Computed values

BEEF-vdW + harmonic transition-state theory on rescaled rev-vdW-DF2 geometries and vibrations gives N in-diffusion at Si-terminated tetragonal WSi2(112) (4.8 nitrogen adatoms per square nanometer (4 per cell), all left on the surface but the most weakly bound, which moves from its best surface site to its best buried site no deeper than 2.15 Å) (remark: not checked against measurements; the saddle leads to a state with a displaced host atom) a log10 of the rate constant in s⁻¹ (200 °C) of -7.6, a log10 of the rate constant in s⁻¹ (300 °C) of -4.0 and a log10 of the rate constant in s⁻¹ (400 °C) of -1.5.

r2SCAN + T-matrix and Boltzmann transport predicts that Li on C's site in 4H-SiC in P63mc (4H polytype, quasi-cubic (k) C site, charge +1, Li relaxed off the site, like an interstitial beside a vacancy, no free-carrier scattering, 1e20 defects/cm³, averaged over directions) (remark: this method missed its lab check on dopants that give free carriers; the defect's scattering is probably a little low) has a reduction of the lattice thermal conductivity at 300 K of 67 % and an added thermal resistivity at 300 K of 4.8 m K/kW.

HSEsol predicts that a Pd_{Zn} center in wurtzite ZnO (lowest-energy configuration for each charge state) (remark: not checked against measurements) has a transition level above valence band (0/-1) of 2.42 eV, a pressure coefficient of the transition level's height above the valence band (0/-1) of 1 meV/GPa and a pressure coefficient of the transition level's depth below the conduction band (0/-1) of 13 meV/GPa.

harmonic transition-state theory on r2SCAN+rVV10//rev-vdW-DF2 gives the reaction Hf(NH3)Cp2* → Hf(NH3)(Cp)* + (Cp)* on Hf/N-terminated HfN(100) (remark: the same calculation in rev-vdW-DF2 missed its lab check on barriers; the barrier may be far too high, as the path may not begin at the reactant's lowest pose) a log10 of the forward rate constant in s⁻¹ (200 °C) of 5.7, a log10 of the forward rate constant in s⁻¹ (300 °C) of 7.3, a log10 of the forward rate constant in s⁻¹ (400 °C) of 8.4 and a log10 of the backward rate constant in s⁻¹ (300 °C, per site at unit coverages) of 8.6.

PBEsol on HSE06 geometries predicts that a Sr_{Al} center in 2H-AlN (charge +2, spin 3/2, about Cs symmetry, nucleus: Al with 4 N at 1.87 to 1.92 Å, 1.92 Å from the atom with the most spin) (remark: the ground state is unsure; the isotropic part lacks core polarization) has an isotropic ²⁷Al hyperfine coupling a of -6.38 MHz and an axial ²⁷Al hyperfine coupling b (A∥ = a + 2b) of 0.21 MHz.

PBEsol gives the band of the antisymmetric Si-H stretch of SiH3 bonded to Si (one mode per cell) at the reacting site after the step SiH4(g) → SiH3* + H* (at the two atoms of one dimer (bare Si and bare Si)) on clean Si0.75Ge0.25(001)-(2×1) surface (cell covering 2.4 square nanometres) (remark: not checked against measurements; the product may have lower forms) an infrared intensity (per cell, field normal to the surface) of 0.6 km/mol.

r²SCAN predicts that Y at the Σ17 (530)[001] symmetric tilt boundary in bcc Mo (Mo substitutional site, 3.0 Å off the boundary plane, 1 solute/0.87 nm²) (remark: this method missed its lab check) has a segregation energy from a substitutional site in bulk Mo (negative if bound) of -0.77 eV.

r2SCAN+rVV10//rev-vdW-DF2 gives the reaction AlI3* → AlI2* + I* on Al/Rh-terminated RhAl(110) precovered with 5.9 Cl per nm² (1.01 nm² cell) (remark: the same calculation in rev-vdW-DF2 missed its lab check on clean surfaces' barriers; the saddle has no imaginary mode on a rigid slab) an energy of the transition state relative to the gas-phase reactant of -1.73 eV.

r2SCAN ΔSCF gives a Hf atom (bonded to 6 O at 1.99 to 2.17 Å; 2.0 Å from the defect's centre; 3.1 Å into the monoclinic HfO2(010) from the electrode's outer plane) at an O vacancy (4.1 Å into the monoclinic HfO2(010) from the electrode's outer plane) in a stack of monoclinic HfO2(010) between TiN(001) electrodes with 7.5 more O per nm² (remark: atoms' shifts narrowly missed their lab check; one small model of the interface; includes a wider rearrangement of the stack; atoms move off their sites; the defect has rebonded away from its first site; a lower structure may be missing; the frozen core made Hf's shifts 21% too large in test molecules) a core-level Hf 4f binding-energy shift (relative to the same atom without the defect) of 0.24 eV.

transition-state theory on PBEsol predicts that a single adatom of Hf at a step of type A (square microfacet) on Ru(0001) (remark: the same calculation in r2SCAN+rVV10 missed its lab check on barriers; the prefactor is assumed, and may be tenfold off) has a rate per path of descending the step by exchange (25 °C) of 27000 s⁻¹, a rate per path of descending the step by exchange (100 °C) of 1e+06 s⁻¹, a rate per path of descending the step by exchange (250 °C) of 6.2e+07 s⁻¹ and a rate per path of descending the step by exchange (400 °C) of 6.1e+08 s⁻¹.

r2SCAN on HSE06 geometries predicts that As on Si's site next to S on O's site in alpha-quartz SiO2 in P3221 (charge 0, spin 1/2, about C1 symmetry, nucleus: O with 1 Si at 1.63 Å and 1 As at 1.75 Å, 3.2 Å from the atom with the most spin) has a quadrupole coupling eQVzz/h of ¹⁷O of -7.31 MHz and a net spin on the atom (in its Voronoi cell) of 0.025 electrons.

HSE06 ΔSCF gives an N atom (bonded to 2 Al at 1.84 to 1.96 Å and 2 Ga at 1.90 to 1.91 Å; 4.6 Å from the defect's centre; 1.3 Å into the Al0.25Ga0.75N from the interface at the N face (000-1) of Al0.25Ga0.75N) at an N vacancy (charge +2; spin moment 1 μB; 5.8 Å into the Al0.25Ga0.75N from the interface at the N face (000-1) of Al0.25Ga0.75N) in a stack of Si3N4 on the polar faces of Al0.25Ga0.75N (remark: atoms' shifts narrowly missed their lab check; one small model of the interface; the mean of any spin-split line) a core-level N 1s binding-energy shift (relative to the same atom without the defect) of 1.56 eV.

r²SCAN gives the P_{In}-P_{In} complex in cubic InP in F-43m (charge +2, Cs symmetry, local vibrational mode: the 5th highest of 12 found about its light atoms) (remark: the defect has a further local mode, which wasn't calculated; further local modes may be missing; may depend on the cell's size and k-points) a share of the mode's kinetic energy (on a P 2.28 Å from the defect's P, the lower in share of 2 such) of 0.04 and an angle of the motion from a ⟨110⟩ direction (for the defect's P with the longer distance to its nearest P) of 0 degrees.

r2SCAN with HSE06 band edges predicts that F on Se's site in MgZn3Se4 in P-43m (an ordered alloy, in the growth that favours it most, with chemical potentials relative to the elements of -5.14 eV for F and -1.7 eV for Se) (remark: not checked against measurements) has a formation energy with Fermi level at valence band top (charge +1) of 0.28 eV, a formation energy with Fermi level at valence band top (charge -1) of 4.71 eV and a formation energy with Fermi level in mid gap of 1.60 eV.

HISS gives a Si dangling bond (backed by three Si, a centre of the Pb family) near the interface of Si(110) surface covered with SiO2 (0.7 Å into the Si from interface 2, total charge 0, reaction: Si• + HF → Si-F + H) (remark: one path at one site in one model; an end point may not be fully relaxed; not checked against measurements) a reaction energy from separated reactants to separated products of 0.49 eV.

LAK on r2SCAN geometries gives an O atom (bonded to 3 In and 1 Zn at 2.13 to 2.27 Å) in indium zinc oxide (amorphous, 5 In per 1 Zn) (defect-free quenched configuration #5) (remark: such values missed their lab check; a learned potential made the glass) a quadrupole coupling C_Q of ¹⁷O of -2.72 MHz.